Simulation summary

compound	symmetry	case	theory	remark	result	experiment
H2MnFeO4	Pmc21	-	PBEsol	-	E_f -1.38 eV/atom	-
YScBN3	Pm	-	MACE-MPA-0 (machine-learned potential)	doubtful: it relaxed to a cell whose proportions differ from the given one's by over 8%	E_f -1.07 eV/atom	-
GeS	-	sheet, +2% biaxial strain in its plane	PBE	-	ionization potential 5.16 eV	-
rock-salt NaCl	Fm-3m	+2% uniaxial strain along [001], other dimensions held	LDA	doubtful	min. optical phonon freq. at Γ (imag. as negative) 170.8 1/cm	-
HfZrO4	P-4m2	+2% uniaxial strain along [110]	PBE	doubtful	directional harmonic mean hole mass ⟨1/mh*⟩⁻¹ 1.504 m_e	-
rubidium potassium manganese fluoride (RbK2Mn2F7)	I4/mmm	+0.5% biaxial strain in the (001) plane	MACE-MPA-0 (machine-learned potential)	not the ground state; without LO-TO splitting	highest phonon wavenumber at q = 0 (without LO–TO splitting) 368 1/cm	-
barium magnesium hafnium antimonide (Ba3Mg2Hf3Sb10)	Amm2	-	PBE	-	V/N 28.3 Å^3/atom	-
rock-salt silver(I) chloride	-	-	GW (G0W0@PBE)	-	theoretical bandgap 2.28 eV	band gap = 3.2 eV (rock-salt, 300 K, indirect)